Within LAK on r2SCAN geometries, a Ga atom (bonded to 4 O; 3.26 Å from the defect) at an O vacancy holding one H (charge +1; as H on metal; the missing O was bonded to 2 In and 1 Ga; nearest metals Ga at 1.8 Å, In at 2.3 Å, In at 2.4 Å, Ga at 3.3 Å and In at 3.4 Å) in a-InGaZnO4 at a low density of 5.24 g/cm³ (remark: such values missed their lab check; a learned potential made the glass) is found to have a C_Q(⁷¹Ga) of -20.4 MHz.